With PW91, we obtain for an isolated sheet of platinum(IV) oxide (-1.6% biaxial strain in its plane) (remark: without LO-TO splitting) a top optical phonon of 582 cm⁻¹.
Calculations on MoSn2 (I4/mmm) with GGA-PBE yield an elastic constant C13 of 69.54 GPa, an elastic constant C33 of 188.0 GPa, an elastic constant C44 of 95.28 GPa, a Poisson's ratio (Hill average) of 0.211, a longitudinal speed of sound in a polycrystal of 4.977 km/s and a transverse speed of sound in a polycrystal of 3.013 km/s.
With PET-OMat-S (machine-learned potential), we obtain for Ti₂PN (P4/mmm, no. 123) an elastic constant C44 of 64.45 GPa, a Poisson's ratio (Hill average) of 0.282, a longitudinal speed of sound in a polycrystal of 8.153 km/s, a transverse speed of sound in a polycrystal of 4.489 km/s and an elastic Debye temperature of 638.0 K.
With CHGNet 0.3.0 (machine-learned potential), we obtain for ordered W₀.₅Mo₀.₅O₃ (P42₁2, no. 90) (remark: doubtful; without LO-TO splitting) a top optical phonon of 1049 cm⁻¹.
Calculations on gallium sesquisulfide (R3̄c, no. 167) with GGA-PBE yield a lowest optical phonon at the zone centre (negative if imaginary) of 67.35 cm⁻¹.
With GGA-PBE, we obtain for Zn₃Hg₂S₄Se (R3m, no. 160) a hole mass (harmonic mean over directions) of 0.276 m_e.
With PBE+D4, we obtain for wurtzite gallium(III) phosphide (-1.5% biaxial strain in the (0001) plane, other dimensions held) a hole mass (harmonic mean over directions) of 0.279 m_e, an energy relative to the unstrained cell of 6.658 meV/atom and a mean in-plane stress, positive in tension of -3.474 GPa. As measured, unstrained GaP (phase not stated) has a hole mass of 0.6 m_e (4 K).
Calculations on Pb₂Ga₂ZrSr (Amm2, no. 38) with PET-OMat-S (machine-learned potential) yield a lowest optical phonon at the zone centre (negative if imaginary) of 37.49 cm⁻¹.
Calculations on Hf₂GeSiO₈ (I4̄, no. 82) with MACE-MPA-0 (machine-learned potential) yield a volume of 10.3 Å³ per atom.
With GGA-PBE, we obtain for B27 iron monoboride (+1% biaxial strain in the (001) plane) a net moment of 0.60 μB per atom. Experimentally, unstrained FeB (FeB type, Pnma) has a saturation moment per atom of 0.56 μB (bulk magnetic measurements).
With PET-MAD-S 1.6+D3(BJ) (machine-learned potential), we obtain for GeSn3S5Se3 (Pm) (+1.6% biaxial strain in the (001) plane, other dimensions held) an energy relative to the unstrained cell of 6.048 meV/atom and a mean in-plane stress, positive in tension of 2.513 GPa.
Calculations on InGaAl2Se6 (R3) (+1% uniaxial strain along [11-20]) with HSE06@PBE (remark: doubtful: the step to a band edge, which was taken from another method's bands, may not hold here) yield a calculated band gap of 0.92 eV.